HSE06 hybrid DFT gives KLi2BN2 [I4/mmm, #139] a computed direct band gap of 4.936 eV. HSE06 hybrid DFT predicts that Rb2AsOF5 [I4mm] (+0.5% biaxial strain in the (110) plane) has a computed direct band gap of 5.474 eV. HSE06 hybrid DFT predicts that AuAlSSe [I212121, #24] (lattice fixed to that of AgAlSSe) has a computed direct band gap of 1.540 eV. GLLB-SC predicts that SrSbH [R3m, #160] has a computed direct band gap of 2.228 eV. HSE06 hybrid DFT gives Pb3Sn2SeTe4 [I4mm, #107] (ε_[100] = +2.4%, uniaxial) a computed direct band gap of 0.562 eV, an elastic strain energy of 3.102 meV per atom and a longitudinal stress in uniaxial tension (+) or compression (−) of 1.257 GPa. HSE06 hybrid DFT gives In2BiSbS6 [Pmn21] (+1.5% biaxial strain in the (100) plane, other dimensions held) a computed direct band gap of 2.453 eV, an elastic strain energy of 1.634 meV per atom and an average in-plane normal stress (+ tensile, − compressive) of 0.681 GPa. DD-r2SCANH gives Ag2PtF6 [R-3] (+2.25% shear strain between [1-100] and [0001]) a computed direct band gap of 6.223 eV. HSE06 hybrid DFT gives Zn2SeTe [R3m, #160] a computed direct band gap of 1.534 eV. In experiments on ZnSe0.5Te0.5 (alloy, F-43m), the band gap is 2.3 eV. GW (G₀W₀@r2SCAN) predicts that HgGaBr4 [P-1, #2] (P = 6 GPa) has a computed direct band gap of 3.993 eV. optB88-vdW gives InTaO4 [Cmmm, #65] (+4.5% biaxial strain in (001), no Poisson relaxation) a computed direct band gap of 2.078 eV. HSE06 hybrid DFT predicts that Li7TaO6 [R3, #146] (+1.2% (0001) biaxial strain) has a computed direct band gap of 5.901 eV. HSE06 hybrid DFT gives Be3ZnSe3Te [Pm, #6] a computed direct band gap of 2.839 eV. HSE12s gives tetragonal Cu2CdGeSe4 (ε_[100] = -0.8%, uniaxial) a computed direct band gap of 1.173 eV, an elastic strain energy of 0.208 meV per atom and a longitudinal stress in uniaxial tension (+) or compression (−) of -0.343 GPa. When unstrained Cu2CdGeSe4 (α, stannite type, I-42m) is measured, the band gap is 1.2 eV. HSE06 hybrid DFT gives SrCd2PbTeSe3 [Pm, #6] a computed direct band gap of 2.166 eV. HISS predicts that Sc6WO12 [R-3, #148] has a computed direct band gap of 5.748 eV. DFT-LDA predicts that RbMgTlF4 [I4mm, #107] has a computed direct band gap of 3.927 eV. HSE06 hybrid DFT gives YGa3N4 [I-42m] a computed direct band gap of 3.163 eV. r2SCAN+D3(BJ) predicts that Mg3Zn2O5 [C2/m, #12] (+1.5% (010) biaxial strain) has a computed direct band gap of 3.512 eV. HSE06 hybrid DFT predicts that tetragonal KN3 [I4/mcm, #140] (-3% [100] uniaxial strain, lateral dimensions fixed) has a computed direct band gap of 5.556 eV. HSE06 hybrid DFT predicts that MgTiIrGa [F-43m, #216] has a computed direct band gap of 1.745 eV. AM05 gives ReAlGe [P4/nmm, #129] a computed direct band gap of 0.885 eV. QSGW gives ScInF6 [Fm-3m, #225] a computed direct band gap of 12.24 eV. DFT (PBEsol) gives Cs2PdClBr3 [Amm2, #38] a computed direct band gap of 1.498 eV. HSE06 hybrid DFT predicts that RbNaMgO2 [C2/c, #15] (P = 15 GPa) has a computed direct band gap of 5.390 eV. r2SCAN+SOC predicts that Mg2GeO4 [Imma] (at 4 GPa) has a computed direct band gap of 3.921 eV. Experimentally, Mg2GeO4 (spinel, Fd-3m) has an optical gap of 5.1 eV (film, spectroscopic ellipsometry). DD-r2SCANH predicts that WAlO4 [C2/m, #12] (+2% (001) biaxial strain) has a computed direct band gap of 2.869 eV. RS-DDH gives InB3N4 [P-43m, #215] (-1% (111) biaxial strain) a computed direct band gap of 4.765 eV. r2SCAN-L predicts that CsTiO6Cl [P312, #149] (-1.2% (0001) biaxial strain) has a computed direct band gap of 1.459 eV. HSE06 hybrid DFT predicts that CdZn4S4Te [R3m, #160] (lattice fixed to that of MgZn4S4Te) has a computed direct band gap of 1.076 eV. HSE06 hybrid DFT predicts that KRhTe2 [R-3m] has a computed direct band gap of 1.341 eV. HSE06 hybrid DFT gives Mg3Te2S [Cc, #9] a computed direct band gap of 3.166 eV. HSE06 hybrid DFT predicts that GaSbO4 [P21/c] has a computed direct band gap of 3.096 eV.